Ga2Cu2Se3Te (C2), +1.2% shear, axes [100] and [010] by r2SCAN → E_strain 0.438 meV/atom, σ_shear 0.506 GPa
Hg2Mg4Te3S3 (P1) by PET-OMAD-S (machine-learned potential) → B0 44 GPa